Compound, Symmetry, System, Functional, Density of states within about 0.2 eV of the Fermi level [states/eV per atom], Spin polarisation near the Fermi level [%], Largest spin moment on one atom [μB]
Ba₂TiRuO₆, C2/m, on the lattice of Ba2PbRuO6, DFT (PBE), 0.273, -51.03, 1.357